HSE06 gives sodium zinc selenide (Na2Zn2Se3) (C2/c) a calculated minimum direct energy gap of 2.55 eV, a calculated band gap in the presence of spin-orbit coupling of 2.47 eV, a theoretical density of 4.14 g/cc and an E_compound − E_competing phases of 1 meV atom⁻¹. r2SCAN predicts that ZrMo2N (P4/nmm) has a formation energy per atom of -0.94 eV/atom.